Calculated properties

Within Boltzmann equation in the hybrid HSE06, CuSnF6 [P-1] (remark: without scattering by spins) is found to have a κL,max/κL,min at 300 K (HSE06, BTE) of 2.07, a lattice thermal conductivity along the least conductive direction at 300 K (BTE, HSE06) of 1.88 W/mK and a HSE06 lattice thermal conductivity κ_lat at 300 K, averaged over x, y and z of 2.96 W/mK.